Calculated properties

Compound; Space group; System; Method; Remark; Result
(2-10) AgAs2F12 surface; No. 2; terminated by 2 F (out of AgAs2F12), with AgAs2F10 (out of AgAs2F12) and AgAs2F12 beneath, from the bulk band edges; hybrid DFT (HSE06); -; CBM depth below vacuum 8.32 eV
(1-10) C10H8N14Zn surface; No. 2; N-terminated, with a half layer of H, N (out of CN), CH (out of ZnC2H2N3), N, 2 C (out of C2N), N, N (out of C2N), C, H, ZnCHN3 (out of ZnC2H2N3), H, N, C (out of CN), a half layer of H, HN4, C, C and CH beneath, from the bulk band edges; hybrid DFT (HSE06); -; CBM depth below vacuum 2.35 eV
lisiguangite (PtCuBiS3); -; Cu-on-Pt antisite defect, in the growth regime where the defect forms most readily; r²SCAN with HSE06 band edges; further charges may be stable; formation energy for EF in the middle of the band gap 0.33 eV
(100) RhCaBN surface; No. 129; RhCaBN-terminated, with RhCaBN beneath; DFT (r2SCAN); -; electron work function 3.72 eV
(001) barytocalcite barium calcium carbonate surface; -; O-terminated, with C beneath; DFT (r2SCAN); -; outward displacement of the outermost O atoms relative to the slab centre -0.48 Å
Ti2PbO6; No. 12; F substitutional on O, on the 4i (0.35, 0, 0.89) site; hybrid DFT (HSE06); -; "donor level (+/0) above Ev 2.22 eV; donor ionization energy (+/0) 0.00 eV"
4H-silicon carbide; -; Mo substitutional on C, 2b site (1/3, 2/3, 0.44); hybrid DFT (HSE06); further charges may be stable; "acceptor ionization energy (0/-) 3.03 eV; acceptor level (0/-) below Ec 0.12 eV"
Bi3SbSe6; No. 11; -; r²SCAN+rVV10; -; "monolayer IP 5.29 eV; electron affinity of the monolayer 4.12 eV; monolayer thickness excluding van der Waals radii 10.62 Å; stacking period per layer in the parent crystal 11.60 Å; minimum interlayer atom–atom distance 3.32 Å"